Calculated properties

crystal & case & method & remark & log10 of the uptake rate on Mo(110) over that on Si3N4 (250 °C) & log10 of the uptake rate on Mo(110) over that on Si3N4 (400 °C) & log10 of the uptake rate on Mo(110) over that on Si3N4 (550 °C) \\
\hline
bare Mo(110) versus amorphous Si₃N₄ with surface densities of 4.3 nm⁻² NH₂ and 4.3 nm⁻² NH & initial uptake of MoO2Cl2 after the inhibitor hexafluoroacetylacetone (enol) (100 Pa; a layer with a one-molecule gap in each cell wherever it stays), precursor partial pressure 10 Pa & transition-state theory on rev-vdW-DF2//r²SCAN+rVV10 (no better than guessing on published processes) & this method missed its lab check on sticking probabilities; first steps on ideal surfaces, not a film's selectivity; one patch of a glass that a learned potential made; the slab has a lower form; this approach missed its lab check on selectivity; uptake on Mo(110) may be too high; uptake on Si3N4 is rough & 6.0 & 5.6 & 5.3 \\